Computed values

| Compound | Symmetry | Theory | Result |
|---|---|---|---|
| MnScSi | P-62m, #189 | r2SCAN | maximum on-site magnetic moment 3.39 Bohr magnetons; saturation magnetic polarisation J_s 0.00 T; abs(P(E_F)) 0.00 %; energy gain of the FM state over the most stable alternative spin configuration -71 meV per magnetic atom |
| CoFe6Ge(01-15) surface | R-3m, #166 | r2SCAN | surface energy σ 2.27 J/m² |